Relaxed structures from a DFT study of the etch step (*Ge)(*GeF)GeF2 + Br(g) → (*Ge)GeBrF2 + *GeF• (Br• breaking the Ge-Ge chain bond; once the site has reacted with 1 F2) on Ge(110), with one F on each top Ge atom

They can include metastable forms and reference structures, such as a clean host or a free molecule. Learned potentials proposed many of the starting structures, and made any amorphous part.

A slab (BrF14Ge60H12, net moment 1 μB), relaxed in r2SCAN+rVV10 with the first 24 atoms held:
87
Lattice="11.9997 0 0 0 11.3135 0 0 0 25" pbc="T T F"
H 2 0.518 6
H 6 0.518 6
H 10 0.518 6
H 0 3.724 6
H 4 3.724 6
H 8 3.724 6
H 2 6.175 6
H 6 6.175 6
H 10 6.175 6
H 0 9.381 6
H 4 9.381 6
H 8 9.381 6
Ge 2 1.414 7.253
Ge 6 1.414 7.253
Ge 10 1.414 7.253
Ge 0 2.828 7.253
Ge 4 2.828 7.253
Ge 8 2.828 7.253
Ge 2 7.071 7.253
Ge 6 7.071 7.253
Ge 10 7.071 7.253
Ge 0 8.485 7.253
Ge 4 8.485 7.253
Ge 8 8.485 7.253
Ge 2.007 -0.001 9.238
Ge 9.992 0 9.222
Ge 0.006 4.234 9.23
Ge 4.007 4.239 9.229
Ge 7.994 4.247 9.225
Ge 10.006 5.649 9.227
Ge 2.003 5.653 9.231
Ge 5.998 5.66 9.233
Ge 4.001 9.898 9.247
Ge 7.996 9.906 9.229
Ge 11.996 9.917 9.214
Ge 5.996 0.006 9.268
Ge 2.01 1.398 11.247
Ge 9.98 1.406 11.211
Ge 3.993 2.826 11.223
Ge 8.001 2.841 11.217
Ge 11.997 2.792 11.203
Ge 1.982 7.103 11.198
Ge 6 7.082 11.218
Ge 10.01 7.076 11.204
Ge 8.009 8.472 11.201
Ge 11.996 8.514 11.197
Ge 6.008 1.428 11.295
Ge 3.998 8.494 11.252
Ge 3.973 4.355 13.113
Ge 7.986 4.238 13.204
Ge 11.977 4.23 13.157
Ge 9.996 5.637 13.175
Ge 1.934 5.683 13.168
Ge 6.018 5.695 13.222
Ge 8.05 9.805 13.24
Ge 0.01 9.94 13.181
Ge 9.992 11.301 13.198
Ge 4.002 9.829 13.322
Ge 6.053 11.219 13.261
Ge 2.044 11.311 13.266
Ge 11.968 2.827 15.146
Ge 11.978 8.503 15.129
Ge 9.991 1.423 15.171
Ge 7.962 2.795 15.208
Ge 3.7 3.181 15.215
Ge 10.058 7.027 15.166
Ge 1.903 7.064 15.183
Ge 1.961 1.443 15.263
Ge 6.01 7.04 15.29
Ge 3.948 8.343 15.33
Ge 8.065 8.371 15.259
Ge 5.983 0.366 15.732
F 5.371 2.755 15.662
F 4.262 0.447 16.035
F 6.043 9.91 15.952
F 3.444 4.404 16.399
F 8.175 3.973 16.465
F 11.99 9.537 16.52
F 10.115 0.392 16.558
F 11.961 3.834 16.555
F 6.02 5.86 16.563
F 10.17 6.001 16.557
F 1.559 6.152 16.615
F 8.456 9.384 16.617
F 1.757 0.526 16.709
F 3.638 9.206 16.799
Br 6.999 0.977 17.684

A slab (BrF14Ge60H12, net moment 1 μB), relaxed in r2SCAN+rVV10 with the first 24 atoms held:
87
Lattice="11.9997 0 0 0 11.3135 0 0 0 25" pbc="T T F"
H 2 0.518 6
H 6 0.518 6
H 10 0.518 6
H 0 3.724 6
H 4 3.724 6
H 8 3.724 6
H 2 6.175 6
H 6 6.175 6
H 10 6.175 6
H 0 9.381 6
H 4 9.381 6
H 8 9.381 6
Ge 2 1.414 7.253
Ge 6 1.414 7.253
Ge 10 1.414 7.253
Ge 0 2.828 7.253
Ge 4 2.828 7.253
Ge 8 2.828 7.253
Ge 2 7.071 7.253
Ge 6 7.071 7.253
Ge 10 7.071 7.253
Ge 0 8.485 7.253
Ge 4 8.485 7.253
Ge 8 8.485 7.253
Ge 2.008 0.007 9.241
Ge 9.985 0.005 9.221
Ge 0.004 4.227 9.227
Ge 7.997 4.231 9.241
Ge 2.006 5.636 9.202
Ge 5.998 5.648 9.228
Ge 10.008 5.641 9.229
Ge 4.005 9.912 9.238
Ge 7.992 9.912 9.223
Ge 11.99 9.933 9.21
Ge 5.996 0.021 9.28
Ge 4.012 4.221 9.25
Ge 1.97 7.138 11.106
Ge 9.987 1.382 11.23
Ge 11.99 2.785 11.2
Ge 5.995 7.086 11.196
Ge 10.02 7.071 11.205
Ge 3.996 8.499 11.23
Ge 8.017 8.452 11.171
Ge 11.986 8.533 11.19
Ge 2.012 1.402 11.258
Ge 6.007 1.417 11.337
Ge 3.996 2.837 11.286
Ge 8.006 2.828 11.251
Ge 1.888 5.723 13.035
Ge 11.963 4.238 13.139
Ge 3.927 4.443 13.142
Ge 7.981 4.257 13.223
Ge 6.02 5.72 13.204
Ge 9.989 5.65 13.194
Ge 8.089 9.754 13.212
Ge 0.052 9.897 13.225
Ge 10.015 11.265 13.22
Ge 2.049 0.002 13.28
Ge 4.001 9.815 13.31
Ge 6.091 11.136 13.253
F 5.289 2.32 14.794
Ge 11.904 2.834 15.123
Ge 1.972 6.976 15.084
Ge 9.916 1.44 15.152
Ge 3.708 3.13 15.181
Ge 10.093 7.029 15.211
Ge 0.044 8.442 15.191
Ge 1.899 1.468 15.264
Ge 7.98 2.958 15.337
Ge 6.053 7.054 15.273
Ge 3.963 8.313 15.302
Ge 8.105 8.379 15.258
Ge 5.885 0.252 15.689
F 4.171 0.357 16.008
F 5.983 9.852 16.136
F 2.001 5.658 16.24
F 11.868 3.841 16.535
F 8.582 4.153 16.455
F 6.115 5.835 16.512
F 8.472 9.496 16.544
F 10.095 0.456 16.572
F 0.073 9.486 16.571
F 1.706 0.58 16.73
F 4.175 3.799 16.687
F 10.287 6.137 16.681
F 3.541 9.127 16.774
Br 6.815 1.22 17.552
